DFT-r2SCAN run on stillwellite-type barium borophosphate finished: bulk modulus = 89 GPa
DFT-r2SCAN run on Na3BeAlSi2O8 (P21212) finished: r2SCAN band gap before spin-orbit correction = 5.08 eV